DFT results

hybrid DFT (HSE06) run on ZrTiGe₂Te₂ [P4mm, #99] finished: E_form = -0.8 eV per atom
DFT (r2SCAN) run on InAl₃N₃P [Amm2, #38], fixed GaAl₃N₃P cell finished: lowest q = 0 optical phonon frequency ν_opt (minus sign if imaginary) = 12.27 cm-1
DFT (r2SCAN) run on RaSrBr₄ (radium strontium bromide) [R3̄m, #166], (0001)-plane biaxial strain: +2% finished: static relative permittivity = 9
WC run on InAlP₂ (indium aluminum phosphide) [P4̄m2, #115], (001)-plane biaxial strain: +2% finished: atomic volume = 24 Å3/atom
r2SCAN+D3(BJ) run on HfSn₂S₆ (hafnium tin sulfide) [R3̄, #148] (remark: without LO-TO splitting) finished: highest phonon wavenumber at q = 0 (without LO–TO splitting) = 331 cm-1
hybrid DFT (HSE06) run on Li₄Se₃S [P3m1, #156] finished: calculated band-gap energy = 1.3 eV
DFT (PBEsol) run on CeAgO [P4/nmm] finished: atomic volume = 19 Å3/atom
r2SCAN+D3(BJ) run on HfRu₃N₄ (hafnium ruthenium nitride) [Pm3̄m, #221] finished: density of states N(E) averaged over approximately E_F ± 0.2 eV = 0.606 states/eV per atom, electron spin polarization in an energy window around E_F = -61.59 %, largest on-site spin moment = 0.782 Bohr magnetons